formula; symmetry; system; method; result
Fe1 Pd1 Sb4; P21/c, #14; -; PBEsol+DMFT; "largest lasting magnetic moment of any d shell in the paramagnetic regime 0.448 μB; max. instantaneous d moment 1.717 μB; quasi-particle mass in units of the bare band mass 1.335"
Cl6 K4 Mn1; Im-3m, #229; neutral Cl-site vacancy, calculated in a cell of 44 atoms; PBEsol+DMFT; "largest lasting magnetic moment of any d shell in the paramagnetic regime 4.875 μB; max. instantaneous d moment 4.888 μB"
Ni7 Sn1; Fm-3m, #225; Pt atom occupying a Ni lattice site (next to 12 Ni), 1 out of 28; PBEsol+DMFT; "largest lasting magnetic moment of any d shell in the paramagnetic regime 0.287 μB; max. instantaneous d moment 1.050 μB"
Fe1 Ir3 Ru1; C2/m, #12; (001) surface, film thickness 10.2 Å; PBEsol+DMFT; "largest lasting magnetic moment of any d shell in the paramagnetic regime 1.103 μB; max. instantaneous d moment 2.145 μB; quasi-particle mass in units of the bare band mass 1.565"